Simulation summary

Task: estimate the PET-OMat-S (machine-learned potential) result for Al4PN3 [P-43m].
Answer: lowest zone-centre optic mode frequency (negative when imaginary) 231.3 1/cm

Task: estimate the PET-OMat-S (machine-learned potential) result for ordered Cd0.5Zn0.5Te [P-4m2] (ε_biax = +1.2% in the (110) plane).
Answer: lowest zone-centre optic mode frequency (negative when imaginary) 44.59 1/cm

Q: What does r2SCAN meta-GGA give for In3AlO6 [R3]?
A: The lowest zone-centre optic mode frequency (negative when imaginary) is 138.3 1/cm.

Q: What does GGA-PBE give for ordered W0.25Mo0.75N [P-3m1]?
A: The lowest zone-centre optic mode frequency (negative when imaginary) is 88.09 1/cm.

Q: What does GGA-PBEsol give for VN [P63/mmc] (+1% biaxial strain in the (0001) plane, other dimensions held)?
A: The lowest zone-centre optic mode frequency (negative when imaginary) is 244.6 1/cm.

Task: estimate the GGA-PBEsol result for YAlO3 [R-3c] (ε_biax = +1% in the (0001) plane).
Answer: lowest zone-centre optic mode frequency (negative when imaginary) 42.84 1/cm

Q: What does PET-OMAD-S (machine-learned potential) give for gamma-TiCu [P4/nmm] (at p = 8 GPa)?
A: The lowest zone-centre optic mode frequency (negative when imaginary) is 194.0 1/cm.

Q: What does PET-OMat-S (machine-learned potential) give for Mg3V2As3 [R32]?
A: The lowest zone-centre optic mode frequency (negative when imaginary) is -54.28 1/cm.

Q: What does PET-OMat-S (machine-learned potential) give for FeB-type TiSi [Pnma] (+2% uniaxial strain along [001])?
A: The lowest zone-centre optic mode frequency (negative when imaginary) is 157.7 1/cm.

Task: estimate the GGA-PBEsol result for ordered HgS0.8Se0.2 [I-4m2].
Answer: lowest zone-centre optic mode frequency (negative when imaginary) 18.70 1/cm

Task: estimate the GGA-PBEsol result for a sheet of ordered W0.5Mo0.5S2 (ε_biax = +2% in plane).
Answer: lowest zone-centre optic mode frequency (negative when imaginary) 138.3 1/cm

Task: estimate the PET-MAD-S 1.6 (machine-learned potential) result for In6GaP2As5 [R3m].
Answer: lowest zone-centre optic mode frequency (negative when imaginary) 26.13 1/cm